With r²SCAN+rVV10, we obtain for the reaction Y-O + HF → Y-F + H-O of one molecule with one Y-O bond in glassy Y2O3 (at one 2.25 Å bond picked as typical, with the attacked Y bonded to 6 O, and the leaving O to 4 Y at angles of 97°, 100° and 149° to the bond, in the product) (remark: a learned potential made the glass; other bonds change too; the molecule falls apart with no barrier; the attacked bond doesn't fully break) a net Bader charge of the yttrium atom under attack of 2.22 e, a net Bader charge on the departing O of -1.42 e, a Bader effective charge of the F atom originating from the molecule of -0.84 e and a QTAIM charge of the transferred H atom of 0.60 e.